DFT results

Compound & Space group & System & Method & Remark & Average electron effective mass [m_0] \\
\hline
C14H6Br2O2 & P-1 & at 2 GPa & DFT (LDA) & doubtful & 2.68 \\
SrCu6F8 & R-3 & - & DFT (LDA) & - & 0.98 \\